Calculated properties

## SiO2 on Si(001), Si dangling bond (backed by three Si, a model of the Pb1 centre) near the interface, 0.6 Å into the Si from interface 2, total charge 0, reaction: Si-H + H2S → Si-SH + H2
hybrid DFT (HSE06) results
remark: one path at one site in one model; the reactants have a lower arrangement; not checked against measurements
ETS − EIS: 1.47 eV
reaction energy: -0.44 eV

## a C dangling bond (backed by three Si) near the interface of SiO2 on the polar faces of 4H-SiC, 0.8 Å into the 4H-SiC from interface 2, the C face, (000-1), of 4H-SiC against SiO2, total charge 0, reaction: C-H + HCl → C-Cl + H2
RPBE results
remark: one path at one site in one model; an end point may not be fully relaxed; the reactants have a lower arrangement; not checked against measurements
ETS − EIS: 5.72 eV